formula	space group	case	method	magnetic ions' share of the states at the poorer edge of the gap by DMFT, taken as 0 if there is no gap or a wide band sets it [%]
Al1 Cr2 Ti1	#225	double counting: fixed, bands: pbesol, kelvin: 600	PBEsol+DMFT at 600 K with a fixed double counting	0.00
La2 Pd12 Si7	#147	-	PBEsol+DMFT at 600 K with a fixed double counting	0.00
Br6 Ca1 Cl6 Cr3 Cs1 Rb3	#148	u: 6.2, double counting: following, kelvin: 600	r²SCAN+DMFT at 600 K with U = 6.2 eV	75